YSc$_5$P$_6$ (C2/m, monoclinic), (0 1 0) face, film 5.6 angstroms in thickness / vdW-DF / work function: 4.05 eV
AlB2-type vanadium diboride, (10$\bar{1}$1) face, film 7.8 angstroms in thickness / hybrid DFT (HSE06) / work function: 4.45 eV [measured: VB2 (P6/mmm): work function 3.95 eV (Richardson work function, thermionic emission)]
Sr$_2$IrAuIn$_4$ (Amm2, orthorhombic), (0 1 0) face, film 11.2 angstroms in thickness / hybrid DFT (HSE06) / work function: 3.50 eV
ScPd4Ga2Al (R-3m), (10-10) surface, 6.3 Å film / DFT (r2SCAN) / work function: 3.98 eV
Ta4Au, (001) film, about 11 Å thick ({110} on the underlying cubic axes) / BLYP / work function: 4.35 eV
MnCo$_3$ (I4/mmm, tetragonal), (1 0 0) face, film 5.2 angstroms in thickness / hybrid DFT (HSE06) (remark: doubtful) / work function: 4.00 eV
CoPt$_3$ (I4/mmm, tetragonal), (1 0 0) face, film 7.6 angstroms in thickness / BEEF-vdW / work function: 5.50 eV
V$_3$Mo$_2$Rh (P4/mmm, tetragonal), (1 0 1) face, film 11.5 angstroms in thickness / DFT (LDA) / work function: 3.48 eV
WIr$_5$Al$_4$ (P4/mmm, tetragonal), (1 0 1) face, film 11.4 angstroms in thickness / DFT-PBEsol / work function: 4.17 eV
La$_2$PdGa (P4/mmm, tetragonal), (1 1 0) face, film 12.9 angstroms in thickness / r²SCAN+SOC / work function: 2.75 eV
GeSi$_6$C (R3m, rhombohedral), (11$\bar{2}$0) face, film 7.4 angstroms in thickness / DFT (LDA) / work function: 5.10 eV
Ti3Zn2Ga (P4/mmm), (101) surface, 8.1 Å film / r²SCAN+SOC / work function: 3.95 eV
Co$_4$Al$_5$Si (C2/m, monoclinic), (0 1 0) face, film 4.0 angstroms in thickness / r²SCAN-L / work function: 4.54 eV
Sr3Al2Ge4 (C2/m), (110) surface, 15.8 Å film / optB88-vdW (remark: doubtful: the differences between the cells may be largely numerical noise or rounding) / work function: 3.24 eV
La$_2$PtPd (R$\bar{3}$m, rhombohedral), (11$\bar{2}$0) face, film 6.3 angstroms in thickness / hybrid DFT (HSE06) / work function: 3.00 eV
TiRuAgAl (I$\bar{4}$m2, tetragonal), (1 0 0) face, film 5.6 angstroms in thickness / hybrid DFT (HSE06) / work function: 4.39 eV
RuIrO4 (Cmmm), (010) surface, 6.3 Å film / DFT (r2SCAN) / work function: 6.09 eV
VNbO$_4$ (I4$_1$/a, tetragonal), (0 0 1) face, film 12.6 angstroms in thickness / WC / work function: 4.57 eV
La8Ag2Al (C2/m), (010) surface, 7.7 Å film / hybrid DFT (HSE06) (remark: doubtful: the cells may differ in a second way, such as a distortion that only some of them made, so their differences needn't come from the stated change) / work function: 2.95 eV
BaCaZn (P4/nmm, tetragonal), (1 1 0) face, film 5.4 angstroms in thickness / HSE12s / work function: 2.58 eV
NbV$_2$C$_2$ (R$\bar{3}$m, rhombohedral), (11$\bar{2}$0) face, film 9.0 angstroms in thickness / DFT-PBEsol / work function: 3.74 eV
MgPdGa (Pnma), (010) surface, 6.3 Å film / r²SCAN+SOC / work function: 4.09 eV
Zr$_5$FePt$_2$ (Pbam, orthorhombic), (1 0 0) face, film 10.7 angstroms in thickness / r²SCAN+rVV10 / work function: 3.18 eV
NbV$_2$W$_3$Mo$_6$ (Cmmm, orthorhombic), (0 1 0) face, film 14.0 angstroms in thickness / MS-PBEl / work function: 4.07 eV
Ir$_2$In$_3$ (P$\bar{3}$m1, trigonal), (0001) face, film 5.5 angstroms in thickness / DFT (r2SCAN) / work function: 4.64 eV
Sr$_2$Cu (I4/mmm, tetragonal), (1 0 0) face, film 9.5 angstroms in thickness / DFT-PBEsol / work function: 3.00 eV
Ta$_3$C$_2$ (R$\bar{3}$c, rhombohedral), (0001) face, film 9.9 angstroms in thickness / DFT (LDA) / work function: 5.24 eV
ZrAu$_2$ (I4/mmm, tetragonal), (1 0 0) face, film 5.3 angstroms in thickness / DFT-PBEsol / work function: 4.34 eV
Ca$_3$Sn (P6$_3$/m, hexagonal), (10$\bar{1}$0) face, film 12.4 angstroms in thickness / DFT-PBEsol / work function: 2.76 eV
ZrTi5C6 (C2/m), (010) surface, 4.6 Å film / hybrid DFT (HSE06) / work function: 4.17 eV
ordered Mg$_{0.5}$Cd$_{0.5}$Se (R$\bar{3}$m, rhombohedral), (11$\bar{2}$0) face, film 5.9 angstroms in thickness / DFT (r2SCAN) / work function: 4.71 eV
Cs$_2$ZnSi (Cmcm, orthorhombic), (0 1 0) face, film 7.8 angstroms in thickness / DFT-PBEsol (remark: doubtful) / work function: 1.56 eV